Calculations on AgP3S6 (P2/c) with r²SCAN+rVV10 yield an electron occupation of the 4d subshell per silver atom of 9.9, a band center ε_4d − E_VBM of occupied Ag states of -2.93 eV, an electron occupation of the 3p subshell per phosphorus atom of 2.9, an electron occupation of the 3p subshell per sulfur atom of 4.4 and a band center ε_3p − E_VBM of occupied S states of -3.11 eV.

With r²SCAN + spin-orbit coupling, we obtain for Fr3RuH7 (Fmm2) a spin-orbit-induced spin splitting in the valence band of 1 meV and a CB spin splitting of 0.00 meV.

Calculations on Y3Ir4Sn4 (Immm) with r²SCAN yield a reflectance dip wavelength of 450 nm and a reflectance at the local minimum of the reflection spectrum of 38 %.

With r²SCAN, we obtain for Na2CaThF8 (I-4m2) an average Bader volume of Na of 8.2 Å3, an average Bader volume of Ca of 11.4 Å3, an average Bader volume of Th of 17.1 Å3 and an average Bader volume of F of 15.2 Å3.